Calculated properties

crystal & symmetry & method & result \\
\hline
Ir$_{4}$Ru$_{4}$Co & I4/mmm & DFT (r2SCAN) & shear modulus G 212 GPa; elastic modulus (E) 522 GPa; Poisson's ratio 0.23; D$_{calc}$ 16.8 g/cc; bulk modulus 327 GPa; A^U 0.25 \\
PdRu$_{2}$Ti$_{3}$ & P4/mmm & DFT (r2SCAN) & σ$_{abs}$/V for a small spherical nanoparticle in water at λ = 400–700 nm 8.6 μm²/μm³; σ$_{abs}$/V for a small spherical nanoparticle in water at λ = 700–1350 nm 5.3 μm²/μm³ \\
VPd9Au2 & P4/mmm & DFT (r2SCAN) & elastic stiffness constant C$_{11}$ 214 GPa; elastic stiffness constant C$_{12}$ 166 GPa; elastic stiffness constant C$_{13}$ 156 GPa; elastic stiffness constant C$_{33}$ 211 GPa; elastic stiffness constant C$_{44}$ 75.0 GPa; elastic stiffness constant C$_{66}$ 88.2 GPa \\
Pt$_{2}$Hf$_{2}$Ca & I4/mmm & DFT (r2SCAN) & L* 70; redness (a*) 5; CIELAB yellow-blue coordinate b* 0.00; CIELAB chroma C* 5 \\